First-principles data

Within r2SCAN ΔSCF on r2SCAN+rVV10 geometries, a surface Cu atom (bonded to 9 Cu, and to Mo of the adsorbate; 0.2 Å below the adsorbate-free surface's top heavy atom) beside intact adsorbed MoCl5 on bare Cu(111) (coverage 1.14 per nm²) (remark: its lab check passed, but had no case like this; may include a change of magnetic state) is found to have a core-level Cu 2p3/2 binding energy (from the Fermi level, calibrated to one measured line) of 932.85 eV, a core-level Cu 2p3/2 binding-energy shift (relative to the substrate's own line) of 0.05 eV and a final-state (screening) part of the Cu 2p3/2 shift (relative to the substrate's own line) of 0.11 eV.